Calculated properties

* gas-phase reaction W(OtBu)5 → W(OH)(OtBu)4 + Me2C=CH2: r2SCAN-D4//ωB97M-V (remark: not checked against measurements; the functionals disagree widely; the program warned about an electronic state) one-step enthalpic barrier at 298 K 108.9 kJ mol⁻¹
* co-substituted orthorhombic HfO2 (space group Pbcn, No. 60) with cation-site occupancies of 3.12% Y and 3.12% Gd and 1.56% of the O sublattice unoccupied to balance the charge, zero stress, one Hf30YGdO63 special quasirandom structure (SQS): r2SCAN+rVV10 (remark: not checked against measurements) shortest pseudocubic lattice parameter 4.962 Å, intermediate edge length of the pseudocubic cell 5.200 Å, longest edge of the pseudocubic cell 5.643 Å
* O atom elimination from Rh(O)H upon gas-phase electron capture to leave the RhH⁻ anion: ωB97M-V//ωB97X-D3(BJ) (remark: not checked against measurements) Eth (thermochemical, 0 K) 2.73 eV
* the Σ3 (110) twist grain boundary in bcc Fe: PBEsol (remark: not checked against measurements) work of separation 5.30 J/m^2
* conversion of adsorbed (CH3)2NNH2 and adsorbed oxygen into adsorbed CH3N(CH2)NH2 and adsorbed OH on Ru(0001): rev-vdW-DF2 stretched C-H bond length in the TS geometry (bond breaking) 1.45 Å, TS H···O distance (bond formation) 1.25 Å, modulus of the imaginary harmonic frequency of the transition structure on a rigid slab 1390 cm⁻¹, net Bader charge of the adsorbate at the transition state -0.70 e, zero-point energy correction to the forward activation energy -0.16 eV
* the reaction AlH(CH3)2* → AlH(CH3)* + CH3* on Al-terminated θ-CuAl2(001) precovered with 21.9 Cu per nm², 1.46 nm² cell: rev-vdW-DF2 (remark: the layer has a lower arrangement that the search missed; the surface itself rearranges; counts from the reactant's rearranged layer; the top may be too high, as its layer is in a higher form than the reactant's; the layer is metastable) stretched Al-C bond length in the TS geometry (bond breaking) 2.94 Å, modulus of the imaginary harmonic frequency of the transition structure on a rigid slab 77 cm⁻¹, net Bader charge of the adsorbate at the transition state 0.36 e, zero-point energy correction to the forward activation energy -0.03 eV
* α-quartz SiO2 (P3221), N on O's site next to interstitial F, charge -1, spin 1/2, about C1 symmetry, nucleus: F with 1 Si at 1.72 Å, part of the defect, 2.22 Å from the atom with the most spin: HSE06 Voronoi spin population of the atom 0.080 electrons, local s-channel spin population (PAW-sphere projection) 0.002 electrons, l = 1 component of the spin population in the atom's PAW sphere 0.073 electrons
* SiH* adlayer on Mo–Si-terminated tetragonal MoSi2(110), in-plane cell area 1.25 nm²: r2SCAN+rVV10//rev-vdW-DF2 (remark: not checked against measurements; at best metastable in rev-vdW-DF2) average formation energy per adsorbate at a coverage of 11.2 nm⁻², relative to gas-phase SiH4 and H2 -0.54 eV
* gaseous RuMeF3, name: trifluoro(methyl)ruthenium: binary-encounter-Bethe (BEB) theory on Hartree-Fock orbitals with an ωB97M-V threshold (remark: not checked against measurements; Hartree-Fock's electronic state may differ from DFT's; a ground state's spin is unsure) total ionisation cross section σ_ion for 12 eV electrons 0.0569 Å², total ionisation cross section σ_ion for 15 eV electrons 0.213 Å², total ionisation cross section σ_ion for 20 eV electrons 1.42 Å², total ionisation cross section σ_ion for 30 eV electrons 4.40 Å², total ionisation cross section σ_ion for 50 eV electrons 7.55 Å², total ionisation cross section σ_ion for 70 eV electrons 8.80 Å²
* two-atom system of uncharged Ni and W in free space, lowest-energy state found, with respect to the isolated atoms: scalar-relativistic MP2 (remark: not checked against measurements) E_int at R = 0.35 Å 7394.2 eV, E_int at R = 0.8 Å 395.7 eV
* C (Fd-3m, no. 227), Cl_C, charge +2, spin 1/2, about C3v symmetry, nucleus: C with 4 C at 1.52 to 1.55 Å, 2.28 Å from the atom with the most spin, mean of 3 alike: HSE06 principal ¹³C hyperfine coupling constant of smallest magnitude 26.0 MHz, ¹³C hyperfine principal value A2 (intermediate in magnitude) 26.4 MHz, A(¹³C) principal value (largest in magnitude) 35.7 MHz, core-polarization contribution to the ¹³C isotropic hyperfine coupling constant -2.28 MHz
* bilayer α-In2Se3 (tetrahedral sides facing each other) sliding from AcBbA BcCaB to AcBbA CaAbC stacking, under -1% biaxial strain, stacking listed bottom to top, anions in uppercase: r2SCAN+rVV10 (remark: this method missed its lab check; a layer's own planes slip at some shifts, so it may keep its form only by symmetry) Frenkel–Kontorova width of a shear-type domain wall 3.78 nm